Computed values

formula  system  method  remark  highest force resisting the escape of F from the surface [eV/Å]  F height change z − z$_{0}$ at the peak restoring force [Å]  polar ejection angle θ as the F clears the surface [degrees]  E$_{kin}$,∥(F) on clearing the surface [eV]  lattice kinetic energy as the departing F atom clears the slab [eV]  maximum atomic displacement in the slab as the F atom clears the surface [Å]
(111) surface of copper, initially bare, with 9.1 fluorine atoms added per square nanometer  recoil ejection of F from the surface, kick along the outward normal to the F atom, which has 3 F-Cu bonds to the surface and is outermost, 0.66 nm² cell at 0 K, one trajectory after a recoil of 4.12 eV  r2SCAN molecular dynamics  -  2.77  0.53  5  0.00  0.07  0.19
hydroxylated monoclinic HfO2(-111), with 2.3 terminal OH and 2.3 bridging OH per nm², then modified (OH replaced by F: 3.1 per nm²)  recoil ejection of F from the surface, kick along the outward normal to the F atom, which has 2 F-Hf bonds to the surface and lies 1.11 Å below the highest atom, 1.31 nm² cell at 0 K, one trajectory after a recoil of 8.337 eV  r2SCAN molecular dynamics  the fragment may still share charge with the slab where its flight was stopped  3.56  0.80  9  0.05  0.31  0.36
initially bare cubic TaN(100), then modified (added F: 5.2 per nm²)  recoil ejection of F from the surface, kick along the outward normal to the F atom, which has 1 F-Ta bond to the surface and is outermost, 0.77 nm² cell at 0 K, one trajectory after a recoil of 6.21 eV  r2SCAN molecular dynamics  the fragment may still share charge with the slab where its flight was stopped  3.59  0.53  4  0.00  0.08  0.21